First-principles data

Sn7Rh2La3 (No. 65) by DFT-r2SCAN => formation energy -0.77 eV per atom
AuCuPd14 (No. 38) by DFT-HSE06 => calculated band gap 0.00 eV
Rb2Pb2BiSb (P3m1) by r2SCAN+rVV10 shifted to the HSE06 gap => refractive index at 589 nm (across c) 4.01, refractive index at 589 nm (along c) 2.83
CrSrTlF6 (No. 74) by r2SCAN+U => effective density of valence states at 300 K 9.2e+19 per cm³, distance to the next valence band of its spin 0.13 eV, distance to the valence top of the other spin 1.10 eV
FeFrTe2 (No. 71) by r2SCAN+rVV10 => nearest neighbours (Fe–Te) 2.55 Å, nearest neighbours (Fr–Te) 3.75 Å
Cs2Hg3I8·H2O (No. 8) by r2SCAN+rVV10 => field gradient Vzz (Cs) -4.57 ×10²¹ V/m², field gradient's asymmetry (Cs) 0.57, quadrupole coupling size (Cs) 0.379 MHz, highest NQR line (Cs) 0.079 MHz, field gradient Vzz (O) -15.2 ×10²¹ V/m², field gradient's asymmetry (O) 0.80
Mg2Ge (P-62m) by DFT-r2SCAN => mean Bader charge (Mg) 1.53 e, mean Bader charge (Ge) -3.07 e
ScHf3N2 (P-3m1) by DFT-r2SCAN => mean interband ε2 from 800 to 2500 nm 18
Hf2VZn (P4/mmm) by DFT-r2SCAN => interband ε2 (3 eV) 16, interband ε2 (5 eV) 8.5
K4(H6TeO6)(P4O12)·2H2O (No. 15) by DFT-r2SCAN => mean Bader charge (K) 0.90 e, mean Bader charge (H) 0.63 e, mean Bader charge (P) 3.85 e, mean Bader charge (Te) 3.47 e, mean Bader charge (O) -1.44 e
NiPdAs6 (C2/m) by DFT-r2SCAN => mean Bader charge (Ni) 0.14 e, mean Bader charge (Pd) -0.12 e, mean Bader charge (As) 0.00 e
Rh4SiAs3 (No. 6) by DFT-r2SCAN => plasma frequency 3.00 eV, rms Fermi velocity 3.72 ×10⁵ m/s, resistivity times mean free path 23.4 ×10⁻¹⁶ Ω m², lowest plasma frequency 2.17 eV, highest plasma frequency 3.58 eV, resistivity times mean free path along best axis 18.0 ×10⁻¹⁶ Ω m²
RhSbF6 (No. 225), Sb-121 Moessbauer spectrometry by DFT-r2SCAN => isomer shift against InSb (Sb) -11.22 mm/s, quadrupole coupling (Sb) 0.00 mm/s
Rh2SrAs2 (No. 14) by DFT-r2SCAN => electrons per atom (filled shells, Rh 4d) 8.3, band centre from the Fermi level (filled shells, Rh 4d) -3.15 eV, electrons per atom (filled shells, As 4s) 1.7, band centre from the Fermi level (filled shells, As 4s) -11.94 eV, electrons per atom (filled shells, As 4p) 3.7, band centre from the Fermi level (filled shells, As 4p) -4.25 eV
KZnScF6 (Imma) by r2SCAN + spin-orbit coupling => valence spin splitting 0.00 meV, valence spin splitting coefficient α 0.00 eV Å, conduction spin splitting 0.00 meV, conduction spin splitting coefficient α 0.00 eV Å
Li5H4F (R-3m) by DFT-r2SCAN => energy above hull 7 meV/atom, cohesive energy 2.81 eV/atom, density 1.19 g/cm³
MnSr5S6 (No. 12) by r2SCAN+rVV10 => elastic constant (C11) 103 GPa, elastic constant (C12) 32.2 GPa, elastic constant (C13) 38.8 GPa, elastic constant (C22) 99.7 GPa, elastic constant (C23) 38.1 GPa, elastic constant (C33) 95.5 GPa
WRh9Ga2 (P4/mmm) by DFT-r2SCAN => states at the Fermi level per eV per atom of its element (W 5d) 0.55, states at the Fermi level per eV per atom of its element (Rh 4d) 0.94, states at the Fermi level per eV per atom of its element (Ga 4s) 0.22, states at the Fermi level per eV per atom of its element (Ga 4p) 0.18
Pt7ScP2 (No. 139) by DFT-r2SCAN => bulk modulus 221 GPa
Bi2ScInO6 (R3) by DFT-r2SCAN => energy above hull 31 meV/atom, cohesive energy 4.84 eV/atom, density 7.91 g/cm³, formation energy with spin-orbit coupling -1.945 eV/atom
YCe3N4 (No. 65) by DFT-r2SCAN => mean Bader basin volume (Ce) 17.9 Å³, mean Bader basin volume (Y) 13.7 Å³, mean Bader basin volume (N) 15.0 Å³
Sr3Mn2AmO8 (Amm2) by r2SCAN+U => magnetic moment 0.93 μB per atom
Sc3VNi12 (P4/mmm) by DFT-r2SCAN => log moment slope with log volume 1.81, hydrostatic bulk modulus 177 GPa
AuTeO4 (No. 65) by r2SCAN+rVV10 => wavelength (dip in reflectance) 480 nm, reflectance (dip in reflectance) 13 %